{"formula": "Na6LaLuAs4", "sg": "C2/m", "xc": "hybrid DFT (HSE06)", "remark": "doubtful: it includes the strain energy of another functional's geometry", "ΔE_mix vs. P-3m1 Na3LaAs2 and P-3m1 Na3LuAs2 [meV per atom]": 9.780}